dried non-crystalline SiO₂ with strained, surface-exposed Si and free OH at an areal density of 1.4 nm⁻², surface O atom (bonded to Si, and to Hf of the adsorbate; 0.3 Å below the adsorbate-free surface's top heavy atom; one of 2 alike) beside reacted Hf(OMe)4 (split into C3H9HfO3 (on O and Si) and CH3O (on Si)), θ = 0.69 nm⁻² by HSE06 ΔSCF on r²SCAN+rVV10 geometries (remark: its lab check passed, but had no case like this; one small patch, and a learned potential made the glass; the surface is metastable, as it has a lower form; other products may be lower) → O 1s core ionization energy (relative to the vacuum level of the surface with no adsorbate, calibrated using one experimental peak) 536.26 eV, O 1s relative binding energy (substrate line set to zero) -1.90 eV